Crystal, Space group, System, Method, Remark, Result
hcp Ru, P63/mmc, "W on Ru's site next to a vacancy of Ru, in the lowest form on its migration path", RPBE, a rival form or path lies close; the same calculation in PBEsol missed its lab check, "minimum principal component of the elastic dipole tensor (positive = expansive) -4.9 eV; second-largest principal component of the elastic dipole tensor (positive if the defect expands the lattice) -3.5 eV; highest principal component of the elastic dipole tensor, P_max (positive for expansion of the host) -2.1 eV"
Ti at the Σ5 [001] symmetric tilt grain boundary with (310) boundary plane in fcc Cu, -, "substitutional solute on the Cu site, 1.24 atoms nm⁻²", LDA + Landauer transport, the same calculation in r2SCAN missed its lab check on pure metals' clean boundaries; may not be converged; its magnetic state is unsure, ΔRA relative to the clean boundary 0.158 fΩ m²; area-normalized resistance 0.306 fΩ m²; average probability of electron reflection 26.0 %; Landauer conductance per unit area 0.8498 ×10¹⁵ S/m²
non-crystalline InGaZnO4 formed by cooling at 3 kelvin per picosecond, -, "Zn atom (bonded to 4 O; 3.73 Å from the defect) at an O vacancy holding one H (charge +1; as H on metal; the missing O was bonded to 2 Ga and 1 Zn; nearest metals Ga at 1.8 Å, Ga at 2.0 Å, Zn at 2.7 Å, Zn at 2.9 Å and Zn at 3.2 Å)", LAK on r2SCAN geometries, such values missed their lab check; a learned potential made the glass, ⁶⁷Zn quadrupolar coupling constant C_Q -22.2 MHz
α-quartz SiO2(0001) with 9.7 F per nm², -, -, HSE06 ΔSCF on r2SCAN+rVV10 geometries, "its lab check passed, but had no case like this", "Si 2p3/2 core-level binding energy of an interior atom about 5 Å below the surface (relative to vacuum, calibrated against one experimental peak) 109.76 eV; O 1s core-level binding energy of an interior atom about 5 Å below the surface (relative to vacuum, calibrated against one experimental peak) 539.00 eV"
amorphous InGaZnO_x (In/Ga/Zn molar ratio 4/2/3), -, "O atom (bonded to 1 In and 3 Zn; 3.71 Å from the defect) at interstitial H (charge +1; as a hydroxyl; nearest metals Zn at 2.4 Å, Zn at 2.5 Å, Zn at 2.6 Å, In at 2.8 Å and In at 3.6 Å)", DFT (r2SCAN), "not checked against measurements; a learned potential made the glass; includes a lasting rearrangement of the glass; without the cell's charged background, about 0.2 eV higher per unit of positive charge; with the core hole its sign may differ", initial-state ΔBE(O 1s) vs. the O mean in the defect-free film -0.07 eV; defect-induced initial-state shift in the O 1s binding energy of the same atom -0.06 eV
bare Ir(111), -, "I atom (bonded to Si, and to Ir of the surface; one of 2 alike) of intact adsorbed SiH2I2, coverage 0.98 per nm²", RPBE ΔSCF on r2SCAN+rVV10 geometries, "not checked against measurements; at best metastable, as a reacted form is lower", I 3d5/2 core-level shift (CLS) from I bound to Si in gas-phase SiH2I2 after conversion to the vacuum scale by adding the adsorbate-free surface's work function -0.75 eV
gas-phase addition pathway from WOF4 + NH3 to W(NH2)(OH)F4, -, -, CCSD(T)//ωB97X-D3(BJ) (ωB97X-V for some structures), "not checked against measurements; its basis overbinds saddles with such heavy atoms, so the barrier is probably too low", enthalpy barrier at 298 K with respect to the free reactants on the singlet potential energy surface 116.8 kJ/mol
β-Si3N4(0001) with 6.0 NH2/nm² and 6.0 NH/nm², -, "band of the scissor of NH2 bonded to Si (5 modes per cell) at the reacting site before the step Mo(CO)6 → Mo(CO)5* + CO, cell covering 1.5 square nanometres", DFT (PBEsol), "not checked against measurements; rough, from few k-points", per-cell infrared absorption intensity summed over x and y in the surface plane 61 km/mol
isolated neutral Al–Se atom pair, -, "lowest-energy state found, μ > 0 for Se(δ+) polarity", scalar-relativistic r2SCAN, -, dipole moment with the atoms 0.2 Å apart -0.32 D; dipole moment with the atoms 0.25 Å apart -0.14 D; dipole moment with the atoms 0.3 Å apart -0.14 D; dipole moment with the atoms 0.35 Å apart -1.74 D; dipole moment with the atoms 0.4 Å apart 0.35 D; dipole moment with the atoms 0.45 Å apart 0.49 D
cubic AlIr, No. 221, "unsupported nanowire of diameter 0.96 nm with its axis along [111], made, modeled as a periodic Al14Ir14 cell of 28 atoms", PBEsol on rescaled r2SCAN geometries, functionals differ widely on its moments, "electronic density of states at the Fermi energy, N(EF) 0.677 states/(eV atom)"
gas-phase reaction MoCl5 + HOSiH2OSiH2OH → Mo(OSiH2OSiH2OH)Cl4 + HCl, -, second reactant: a molecular model of a pair of neighbouring silanols; surface modeled: silica, r2SCAN-D4//ωB97X-D3(BJ), "not checked against measurements; the new group bends back onto the metal, which a surface may not allow", heat of reaction ΔH at 298 K -61.4 kJ/mol
"NH2/NH3-terminated AlN(0001), with NH2 on 3/4 and NH3 on 1/4 of the topmost Al atoms", -, "reaction N-H* + Hf(NO3)4 → N-Hf(NO3)3* + HNO3, cell footprint 1.00 nm²", rev-vdW-DF2//r2SCAN+rVV10, r2SCAN+rVV10 missed its lab check on barriers; a higher saddle may lie on the way; the adsorbed molecule has a nearly broken bond; the polar slab has an unscreened field, activation energy from the adsorbed state 1.72 eV
the reaction CH2OH* → CH2* + OH* on Si-terminated TaSi2(10-12), -, -, harmonic transition-state theory on optB88-vdW//rev-vdW-DF2, the same calculation in rev-vdW-DF2 missed its lab check on barriers, log10 of the forward rate constant in s⁻¹ at 200 °C 5.8; log10 of the forward rate constant in s⁻¹ at 300 °C 7.2; log10 of the forward rate constant in s⁻¹ at 400 °C 8.1
dissociative attachment process e + HfCl3(NC4H8) → Cl + HfCl2(NC4H8)⁻ in the gas phase, -, ligand: pyrrolidino, PBE0-D3(BJ)//ωB97X-D3(BJ), not checked against measurements, minimum energy thermochemically required for the reaction at 0 K 4.55 eV
aqueous cleavage of the Si-Si bond of Si(AsH2)(SiH3)(OH)-SiH3 (a cluster model of silicon with arsenic) by HF, -, "3 extra explicit H2O, [etchant] = 1 M, associative alternative to the lowest pathway found", LC-ωPBE-D3(BJ)/SMD//B3LYP-D4, this method missed its lab check, Gibbs free energy barrier at 25 °C (largest rise from the reactants or any preceding minimum) 113.6 kJ/mol
the reaction HCOOH* → HCO* + OH* on Rh(111) precovered with 6.0 CO per nm², -, 1.01 nm² cell, harmonic transition-state theory on RPBE//rev-vdW-DF2, "the barrier may be too high, as the path starts above the reactants' lowest state", "log10 of the forward rate constant in s⁻¹ at 200 °C 1.0; log10 of the forward rate constant in s⁻¹ at 300 °C 2.9; log10 of the forward rate constant in s⁻¹ at 400 °C 4.2; log10 of the site-normalized backward rate constant in s⁻¹ at unit coverages, 300 °C 8.6"
the reaction SiHF3* → SiF3* + H* on Ru/Si-terminated CsCl-type RuSi(110), -, -, r2SCAN+rVV10//rev-vdW-DF2, not checked against measurements; a pose with a barely broken bond is lower, reaction energy with each species adsorbed separately -1.05 eV
monoclinic ZrO2, No. 14, "point defect W_Zr, global-minimum configuration found for each charge state", DFT (r2SCAN), not checked against measurements, relaxation volume in charge state 0 -3.3 Å³
CH2CN(CH2)CH2 adsorbed on Si-terminated NiSi2(111), -, -, rev-vdW-DF2, -, net adsorbate charge (Bader partitioning of the electron density) -1.46 e; ΔΦ (after minus before adsorption) at one adsorbate per 1.15 nm² -0.64 eV; largest harmonic frequency of the adsorbed species 3116 cm^-1
near-interface N vacancy in Si3N4/Si(001), -, "depth 3.7 Å in a-Si3N4 from interface 1, site with 3 Si bonds, Fermi level at the Si valence-band maximum, referenced to N2 molecules", hybrid DFT (HSE06), one site in one model; not checked against measurements, defect formation energy in charge state +1 3.99 eV; defect formation energy in charge state 0 4.59 eV; defect formation energy in charge state -1 5.33 eV
otherwise pristine Si(001)-2×1 surface except for one Ge atom located just underneath the site, -, "reaction PH2* → PH* + H* (decomposition of an adsorbed fragment; the group's H moves to a surface Si atom that is two bonds from its site, and its P atom bonds to a surface Si atom that is bonded to its site) at the two atoms of one dimer (Si-PH2 and Si-H), cell cross-section 2.36 nm² parallel to the surface", r2SCAN+rVV10, not checked against measurements; a bare dimer is flat rather than buckled in some state, reaction energy (ΔE_rxn) -0.14 eV; reaction energy into the product at the optimal site identified -0.70 eV
thermal atomic layer deposition of molybdenum on Mo(110) from alternating pulses of MoI4 and AlH3(N(CH3)3), -, "doses: 10 Pa for 2 s then 100 Pa for 10 s, with 5 s purges", a mean-field microkinetic model on optB88-vdW//rev-vdW-DF2 (worse than guessing on published processes), "this model missed its lab check; some by-products' volatility is assumed; saturation is unsure, as dense layers rebuild the surface; the cycles deposit an excess of the co-reactant's metal, off the film's composition; the co-reactant alone keeps depositing its own metal", net Mo atom uptake per ALD cycle at 200 °C 24 atoms/nm²
gas-phase reaction ReO3Me + HF → ReO3F + CH4, -, -, PBE0-D3(BJ), not checked against measurements, "heat of reaction at 298 K (ΔH, negative if exothermic) -55.5 kJ/mol; molar reaction entropy Δ_rS_m at 298 K and 1 bar -5 J/(mol K)"
wurtzite GaN, P63mc, "interstitial F, in its lowest form at each charge", hybrid DFT (HSE06), not checked against measurements, "formation energy change ΔE_form at the VBM for defect charge -1 and a -1.5% hydrostatic change in cell volume 158 meV; formation energy change ΔE_form at the VBM for defect charge -1 and a +1.5% hydrostatic change in cell volume -154 meV; E_form(ε_biax = -2%) − E_form(ε_biax = 0), (001) plane, q = -1, EF = EV 254 meV; E_form(ε_biax = +2%) − E_form(ε_biax = 0), (001) plane, q = -1, EF = EV -386 meV; formation energy at -1% strain under [100] uniaxial stress relative to the unstrained crystal, charge state -1, energetically most favourable orientation, Fermi level at the valence band maximum 6 meV; formation energy at +1% strain under [100] uniaxial stress relative to the unstrained crystal, charge state -1, energetically most favourable orientation, Fermi level at the valence band maximum -79 meV"